Calculated properties

* amorphous Ga-Zn oxide (Ga:Zn = 1:2), O atom (neighbours Ga at 1.84 Å (which has 4 O), Zn at 1.92 Å (3 O), Zn at 1.93 Å (4 O); 2.74 Å from the defect) at an O vacancy with one H 2.1 Å away (charge 0; as H on metal; the missing O was bonded to 1 Ga and 3 Zn; the metals nearest to the vacant site are Ga at 1.7 Å, Zn at 2.1 Å, Zn at 2.4 Å, Zn at 2.4 Å and Zn at 3.3 Å): r2SCAN (remark: a learned potential made the glass; it may ionize in a larger cell; this form is never the stable one in HSE06) integrated s spin density within the atom's PAW sphere 0.012 electrons, p-electron spin moment of the atom within its PAW sphere 0.043 electrons
* a Si dangling bond (backed by two N and one O) with added Cl near the interface of Si2N2O on Si(001), 3.5 Å into the amorphous Si2N2O from interface 1: HISS (remark: one site in one model; the site was built around H, so may be tight; a lower structure may be missing; not checked against measurements) energy required to remove the Cl atom to a free neutral atom at fixed defect charge 0 3.62 eV, binding energy relative to an isolated Cl atom with the Fermi level at the Si valence band maximum (positive = bound) 3.62 eV, binding energy referenced to a single Cl atom in vacuum (Fermi level midway between the Si VBM and CBM, positive for exothermic binding) 3.62 eV, energy gained on binding a free chlorine atom when the Fermi level lies at the conduction band minimum of silicon 3.62 eV
* gas-phase oxidative addition Ru(chd)(CO)2 + HF → RuH(chd)F(CO)2, chd: 1,3-cyclohexadiene: PBE0-D3(BJ)//ωB97X-D3(BJ) (remark: the same calculation in ωB97M-V missed its lab check on activation energies) enthalpy of activation at 298 K (singlet pathway, from separated reactants) 86.6 kJ mol⁻¹
* amorphous In-Ga-Zn oxide (In:Ga:Zn = 5:1:6), Zn atom (bonded to 4 O; 2.07 Å from the defect) at an O vacancy (charge 0; the missing O was bonded to 4 Zn; nearest metals Zn at 1.6 Å, Zn at 1.6 Å, Zn at 1.7 Å, Zn at 2.1 Å and Ga at 3.5 Å): LAK on r²SCAN geometries (remark: such values missed their lab check; a learned potential made the glass) nuclear quadrupole coupling constant C_Q of ⁶⁷Zn 32.2 MHz
* otherwise H-passivated Si(001)-(2×1) surface, band of the Si-H stretch of SiH bonded to three Si (one mode per cell) at the reacting site after the step BH3(g) → BH2* + H* (at neighbouring atoms of two dimers in one row (bare Si and bare Si)), computational cell 2.4 nm² in area: rev-vdW-DF2 (remark: the product may have lower forms) harmonic vibrational wavenumber ν̃ 2110 cm-1
* monoclinic HfO2 (space group P21/c), F–Sc complex (F_{O}–Sc_{Hf}), charge 0, on the O site with 3 Hf at 2.04 to 2.14 Å, atom: Hf with 6 O at 2.03 to 2.22 Å and 1 F at 2.13 Å, 2.1 Å from the defect: r2SCAN ground-state Bader charge of Hf 2.65 e, change in Hf Bader charge relative to the perfect crystal 0.00 e
* diamond (C), O–vacancy complex (O_{C}–V_{C}), charge +1, spin 1/2, about Cs symmetry, nucleus: C with 3 C at 1.49 to 1.51 Å, 2.66 Å from the atom with the most spin: DD-PBE0 on HSE06 geometries (remark: may be spin-contaminated) A_iso(¹³C) -109 MHz, anisotropic ¹³C HFC A_aniso (A∥ = A_iso + 2A_aniso) -37.7 MHz, site spin magnetisation (Voronoi-cell integration) -0.364 electrons
* amorphous In-Ga oxide (In:Ga = 1:2), O atom (bonded to 1 In and 2 Ga; 3.96 Å from the defect) at interstitial H (charge -1; as H on metal; nearest metals Ga at 1.7 Å, In at 1.9 Å, In at 2.4 Å, Ga at 2.9 Å and Ga at 3.4 Å): LAK on r²SCAN geometries (remark: such values missed their lab check; a learned potential made the glass; usually not the lowest form at this charge) electric quadrupole coupling constant C_Q of the O-17 nucleus 4.49 MHz
* GaAl3P4 (space group P-43m), Ba on Ga's site, an ordered alloy, with the pure elements as reservoirs: rev-vdW-DF2 with HSE06 band edges (remark: not converged with the cell's size; not checked against measurements) midgap formation energy 2.00 eV, thermodynamically stable charge state at EF = E_VBM + Eg/2 -1 e
* clean InN(0001)-2×2 with In adatoms, reaction HCl(g) → Cl* + H* (dissociative adsorption; Cl goes to the In adatom and H to the In rest atom) at an adatom and the nearest rest atom (bare In and bare In), 1.30 nm² cell: r²SCAN+rVV10 (remark: the path was followed in a higher electronic state; the surface has already gained unpaired spins) zero-point vibrational contribution to the activation energy out of the adsorbed precursor state -0.05 eV, ΔZPE_ads before reaction 0.01 eV
* TiSi2 (space group Fddd), free-standing 1.24 nm thick (111) film, with a the shortest axis and c the longest, 20 atomic layers, both faces Si-terminated and cut 0.28 Å above the next Si layer, with 4.4 H atoms/nm² adsorbed in an ordered layer on the top face, 300 K, current along [1-10]: RPBE on rescaled r²SCAN geometries (remark: not checked against measurements) ballistic Landauer conductance per width 5.11 G₀/nm, specific ballistic conductance Gb/A 0.316 ×10¹⁵ S/m², (G_bal/A)/(G_bal/A)_bulk 0.515, conductivity normalised by its bulk value at the same constant τ 0.235
* amorphous Ga-Zn oxide (Ga:Zn = 5:1), O atom (bonded to 2 Ga and 1 Zn at 1.82 to 2.28 Å), defect-free, quenched sample 5: r²SCAN with semicore states (remark: such values missed their lab check; a learned potential made the glass) electric quadrupole coupling constant C_Q of the O-17 nucleus 4.95 MHz
* the aqueous equilibrium [Cd(C2HO4)(H2O)5]⁺ ⇌ [Cd(C2O4)(H2O)4] + H2O + H⁺, ligand, in any protonation state: oxalate: DLPNO-CCSD(T)/CBS//B3LYP-D4 plus ωB97M-V/SMD solvation with no outer waters and a literature proton hydration energy (remark: the same calculation in ωB97M-V/SMD missed its lab check; the method's mean absolute error on like measurements is 4.4 log units) pKa (25 °C) 0.3
* a bilayer of PtSSe (Se-Pt-S from the bottom) on GaS in AbbA CbA stacking, sites lettered from the bottom, anions in capitals, strained to a common lattice: LDA (remark: not checked against measurements) energy of the valence band top measured from the vacuum level above -6.463 eV, conduction band edge Ec relative to the vacuum level on the upper side -4.945 eV
* Al1 N1, Be–vacancy complex (Be_{Al}–V_{N}), charge -1, spin 1/2, about Cs symmetry, nucleus: Al with 4 N at 1.86 to 1.91 Å, 5.86 Å from the atom with the most spin, mean of 2 alike: DD-PBE0 on HSE06 geometries site spin magnetisation (Voronoi-cell integration) 0.009 electrons
* Al2O3 on GaN(0001), added O atom (bonded to 4 Ga at 1.98 to 2.11 Å; 1.5 Å into the GaN from the interface at the Ga face (0001) of GaN) at an N vacancy with added O (charge +1; 1.5 Å into the GaN from the interface at the Ga face (0001) of GaN) in a stack: r²SCAN ΔSCF on HSE06 geometries (remark: atoms' shifts narrowly missed their lab check; one small model of the interface; the glass has partly ordered; includes this model's interface dipole) O 1s chemical shift from the average binding energy in the bulk-like region of the amorphous Al2O3 in the absence of the defect 0.91 eV
* AlOF in amorphous form, ligand transfer F* + NbCl5 → Cl* + NbFCl4, which hands Cl to a top Al atom (originally bonded to 4 F and 2 O), periodic surface cell, 1.39 nm² in area: RPBE//r²SCAN+rVV10 (remark: r2SCAN+rVV10 missed its lab check on barriers; a higher saddle may lie on the way; a lower path may exist; one site of one small amorphous model; the barrier may be largely the molecule's release from another site; the starting site has a lower form) activation energy from the adsorbed state 1.48 eV, transition-state energy relative to the separated reactants 1.12 eV, reverse barrier height referenced to the adsorbed products -0.01 eV, overall barrier including desorption (largest rise from any state to a later one) 1.49 eV
* bare Ti(0001) surface, surface Ti atom (bonded to H and 9 Ti, and to O of the adsorbate; 0.2 Å above the adsorbate-free surface's top heavy atom) beside reacted HCOOH (split into CHO2 (on Ti) and H (on Ti)), surface coverage 0.84 nm⁻²: r²SCAN+rVV10 (remark: other products may be lower) Ti-H bond distance 2.00 Å, smallest bonded Ti–Ti distance 2.71 Å, maximum Ti–Ti bond length 3.09 Å, surface–adsorbate Ti–O bond length 2.20 Å
* Si0.5Ge0.5(100), with OH on each dimer's Si and H on its Ge, on alternate sides of the row, surface Si atom (bonded to O, Si and Ge, and to C of the adsorbate; 1.4 Å below the adsorbate-free surface's top heavy atom) beside reacted ZnEt2 (split into C2H5Zn (on Ge and O) and C2H5 (on Si)), coverage 0.82 per nm²: HSE06 ΔSCF on r²SCAN+rVV10 geometries (remark: its lab check passed, but had no case like this; one random arrangement of the alloy; other products may be lower) Si 2p3/2 core ionization energy (relative to the vacuum level of the surface with no adsorbate, calibrated using one experimental peak) 104.89 eV, Si 2p3/2 CLS relative to the substrate component 1.15 eV
* Hf1 O4 Si1 (space group I41/amd), B–Y complex (B_{Si}–Y_{Hf}), charge 0, atom: B with 4 O at 1.38 to 1.54 Å, part of the defect: r²SCAN ΔSCF (remark: such values missed their lab check, which had only other elements) B 1s core-level shift with respect to B_Si in the -1 charge state 1.09 eV, B 1s initial-state CLS vs. B_Si (q = -1) 0.90 eV, final-state screening term in ΔEB(B 1s) relative to B_Si(q = -1) 0.19 eV
* NbB2 (space group P6/mmm), Be migration by the vacancy mechanism, on Nb's site, paired with a vacancy of Nb: RPBE on r²SCAN geometries (remark: not checked against measurements; activation energies built on it missed their lab check) migration barrier within the (001) plane 5.06 eV, upper bound on the migration barrier for three-dimensional diffusion 6.97 eV, highest transition-state energy among the impurity hops, referenced to the ground-state impurity–vacancy complex 5.06 eV
* amorphous Zn2SiO4 network, reaction Si-O + H2 → Si-H + H-O of one molecule with one Si-O bond, final state for a typical Si–O bond (1.61 Å), Si coordinated by 4 O, leaving O coordinated by 1 Si and 2 Zn, angles to the bond 118° and 148°: r²SCAN+rVV10 (remark: a learned potential made the glass; reducing the cations instead may be far more favourable; the attacked bond doesn't fully break) leaving-group distance d(Si–O_lg) at the attacked Si 1.88 Å, Si–H distance (attacked atom to the molecule's attacking atom) 1.50 Å, H(attacking)–H(transferred) distance 3.08 Å, leaving O–transferred H separation 0.98 Å
* wurtzite-structure Al0.75Sc0.25N with 6.25% cation-site occupancy by zirconium and 2.08% charge-compensating metal-site vacancies, (0001) film, -2% biaxial strain, Al32Sc12Zr3N48 SQS cell, homogeneous polarization switching via the h-BN-like structure: PBEsol (remark: the same calculation in r2SCAN+rVV10 missed its lab check; real films switch at far lower fields) theoretical intrinsic coercivity from the steepest slope of the polarization-reversal path, forward 24.5 MV/cm, homogeneous-switching coercive field from the path's steepest slope, backward 24.4 MV/cm
* (0001) face of hexagonal-phase La2O3 after hydroxylation, with OH at an areal density of 10.0 nm⁻², surface O atom (bonded to H and 2 La, and to Al of the adsorbate; 0.2 Å above the adsorbate-free surface's top heavy atom) beside the adsorbed product of the step O-AlMeCl* + H2O → O-AlCl(OH)* + CH4 (earlier: AlMe2Cl monomer binds at O-H and loses Me as CH4), surface coverage 0.83 nm⁻²: r²SCAN ΔSCF on r²SCAN+rVV10 geometries (remark: its lab check passed, but had no case like this; one of several forms of this termination; the surface is metastable, as it has a lower form; the substrate's O line converged slowly; the product may have lower forms; a little less sure, as it converged slowly) O 1s CLS relative to the substrate component 3.66 eV, final-state (screening) contribution to the O 1s binding energy shift from the substrate line 1.74 eV
* hydrogenated amorphous silicon carbide (SiC:H) with 42% H (modelled as Si40C44H60), reaction Si-Si + HBr → Si-Br + H-Si of one molecule with one Si-Si bond, at one 2.31 Å bond picked as typical, with the attacked Si bonded to 1 H, 2 C and 1 Si, and the leaving Si to 2 C and 2 Si at angles of 103°, 113° and 114° to the bond: transition-state theory on r²SCAN+rVV10 (remark: not checked against measurements; the glass is a bond-switching model; other bonds change too; the highest of 2 saddles; no tunnelling or back reaction) log10(A/s⁻¹) at 25 °C (ZPE term included in A) 13.7, log10 of the reaction rate constant k in s⁻¹ at 400 °C, starting from the molecular precursor state beside the bond 3.0, reaction rate per bond at 400 °C in equilibrium with a gas reservoir at 1 bar (log10 of the value in s⁻¹) -7.9, log10(A/s⁻¹) at 400 °C (ZPE term included in A) 13.3, log10 of the reaction rate constant k in s⁻¹ at 900 °C, starting from the molecular precursor state beside the bond 7.2, reaction rate per bond at 900 °C in equilibrium with a gas reservoir at 1 bar (log10 of the value in s⁻¹) -2.1
* Sn at the coincidence interface of Ir(111) with Ti-terminated TiN(111), one solute atom per 1.02 nm², matched at 16:13 surface cells, rotated by 13.9°, TiN strained by 0.8% and 0.8%: RPBE (remark: the same calculation in r2SCAN missed its lab check; an idealized interface, with no sites tried inside the TiN; the conductor would break within itself first) Rice-Wang embrittlement energy per solute atom, signed negative for embrittlers and positive for cohesion enhancers, solute ending up on the TiN fracture surface -1.30 eV
* tetragonal (P42/nmc) Hf0.5Zr0.5O2 with Sr on 3.12% of the cation sites and compensating vacancies on 1.56% of the O sites, clamped to the polar phase's (001) plane at -2% biaxial strain, in its own lowest orientation, one quasi-random Zr16Hf15SrO63 cell: HSE06 on r²SCAN+rVV10 geometries (remark: not checked against measurements) HOMO energy relative to the polar Pca2_1 film, anion-aligned 0.00 eV, ΔEC relative to the polar Pca21 film (aligned at the anions) 0.39 eV
* diffusive transport of tantalum in the bulk of copper: PBEsol (remark: the same calculation in r2SCAN missed its lab check) energy of substitutional Ta above the most favourable Ta configuration there 0.00 eV, relative energy of the substitutional Ta–vacancy pair on Cu sites, referenced to the most stable Ta state there 1.22 eV
* SiCl3 adsorbed on Si-terminated Mo3Si(110) precovered with 14.8 F per nm², 1.35 nm² cell: optB88-vdW//rev-vdW-DF2 (remark: the same calculation in rev-vdW-DF2 missed its lab check on clean surfaces; the surface itself rearranges; the layer rearranges into a higher form than its reference, and a lower one may exist; the layer has a lower arrangement that the search missed; may include a further rebuilding of the surface) E_f [HCl(g)/SiH4(g)/H2(g) reference] -2.71 eV, change in adsorbate binding energy from the clean surface (positive = weakened, negative = strengthened) 1.11 eV
* bare β-Ga2O3(010), Cl atom (in Cl3Ti; bonded to Ti, and to Ga of the surface; one of 2 alike) of the adsorbed product of the step TiCl4 → TiCl3* + Cl*, coverage 0.73 per nm²: PBEsol ΔSCF on r²SCAN+rVV10 geometries (remark: its lab check passed, but had no case like this; the surface is metastable, as it has a lower form; the product may have lower forms) Cl 2p3/2 core ionization energy (relative to the vacuum level of the surface with no adsorbate, calibrated using one experimental peak) 205.14 eV
* aqueous equilibrium [As(HPO4)(OH)4]⁻ + H3PO4 ⇌ [As(H2PO4)2(OH)4]⁻, ligand, in any protonation state: phosphate: r²SCAN-D4/SMD//B3LYP-D4 with 12 explicit outer waters (remark: not checked against measurements, and ωB97M-V/SMD's mean absolute error on binding constants is 2.5 log units) log K at 25 °C -5.0
* Ni3 Si1 (space group Pm-3m), vanadium diffusing by the vacancy mechanism, substitutional on the Ni site, paired with a Ni vacancy, chemical potentials limited by the elemental phases or spontaneous vacancy formation, competing compounds neglected: optB86b-vdW on r²SCAN geometries (remark: the same calculation in r2SCAN missed its lab check; an upper bound; diffusion in real samples may be far faster) activation energy of diffusion with equilibrium vacancies, Ni-rich 2.41 eV, activation energy of diffusion with equilibrium vacancies, Si-rich 1.81 eV